Task: estimate the DFT (r2SCAN) result for the (031) surface plane of V₂FeGe (Ama2).
Answer: E_surf 2.26 J/m²

Task: estimate the DFT (r2SCAN) result for LiNb₅Ru₆ (Immm).
Answer: bulk modulus B0 232 GPa

Q: What does r2SCAN+U give for a neutral Mo vacancy in FeVMoO7 (P-1) (Mo-rich)?
A: The formation enthalpy is 9.62 eV.

Q: What does the Bethe-Salpeter equation (on r2SCAN's bands, from HSE06's gap) give for (HNO3)(XeF2) (Pnma) (gap: HSE06)?
A: The excitation energy of the lowest bright exciton (using the HSE06 band gap) is 3.35 eV.

Q: What does DFT (r2SCAN) give for the (201) surface plane of Hf₅TiN₅ (C2/m)?
A: The E_surf is 2.03 J/m².

Q: What does r2SCANh give for Mg₁₆ZrTi₇O₃₂ (C2)?
A: The computed energy gap is 4.96 eV.

Q: What does r2SCAN+rVV10 give for TlPrTe2 (R-3m)?
A: The formation enthalpy is -1.25 eV per atom.

Task: estimate the HSEsol result for AgInTeSe (I2₁2₁2₁).
Answer: computed min. direct gap 0.89 eV, ρ 5.96 g/cm^3 and signed distance to the hull of all other phases (positive above) 13 meV per atom

Q: What does DFT (r2SCAN) give for the (02-3) surface of La8Sc7GaO24 (P-1)?
A: The E_surf is 1.22 J/m².

Task: estimate the DFT (r2SCAN) result for the (130) surface plane of alpha′-gallium sesquisulfide (Cc).
Answer: E_surf 0.55 J/m²

Q: What does r2SCAN+U+rVV10 give for the (121) surface plane of orthorhombic calcium titanium oxide (Pnma)?
A: The E_surf is 1.43 J/m².

Task: estimate the DFT (r2SCAN) result for Hf₂GeN (P6₃/mmc).
Answer: crystal elongation from the Wulff construction 1.4, flatness of the equilibrium crystal habit 1, largest {hkl} Wulff area fraction 45 %, Wulff-shape surface energy Σγ_hkl A_hkl/ΣA_hkl 1.624 J/m², E_f of a 5 nm nanoparticle -0.988 eV per atom and equilibrium morphology sphericity 0.93

Task: estimate the r2SCAN+rVV10 result for Bi16Ge16RuTe47 (P1).
Answer: average volume per atom 33.4 Å³/atom

Q: What does hybrid DFT (HSE06) give for (NO2)8Mo(AsF6)7F6 (P-1)?
A: The computed energy gap is 2.32 eV.

Q: What does DFT (r2SCAN) give for Sm2PtO4 (Cmce)?
A: The formation enthalpy is -2.83 eV per atom.

Q: What does hybrid DFT (HSE06) give for SnGe₂O₆ (C2/c)?
A: The formation enthalpy is -1.64 eV per atom.